Computed values

Calculations on ZrTi2As (Cmcm, No. 63) with DFT-r2SCAN yield a ρλ along the worst axis of 33.5 ×10⁻¹⁶ Ω m².
With DFT-r2SCAN, we obtain for Ni3RhIr (P-1, No. 2) a ρλ along the worst axis of 9.88 ×10⁻¹⁶ Ω m² and a current spin polarization of 0.0 %.
With DFT-r2SCAN, we obtain for LiWPt6 (P4/mmm, No. 123) a ρλ along the worst axis of 23.8 ×10⁻¹⁶ Ω m².
Calculations on La4RuN (C2/m, No. 12) with r2SCAN+rVV10 yield a ρλ along the worst axis of 37.4 ×10⁻¹⁶ Ω m² and a current spin polarization of -23 %.
Calculations on RhPd2Pt2 (C2/m, No. 12) with DFT-r2SCAN yield a ρλ along the worst axis of 7.75 ×10⁻¹⁶ Ω m² and a current spin polarization of -11 %.
Calculations on VAsO2 (C2/m) with r2SCAN+U yield a ρλ along the worst axis of 146 ×10⁻¹⁶ Ω m².
With DFT-r2SCAN, we obtain for Fe12Ge3As2 (R32, No. 155) a ρλ along the worst axis of 22.5 ×10⁻¹⁶ Ω m² and a current spin polarization of 72 %.
Calculations on Li2ZrAs2 (P-3m1, No. 164) with DFT-r2SCAN yield a ρλ along the worst axis of 473 ×10⁻¹⁶ Ω m².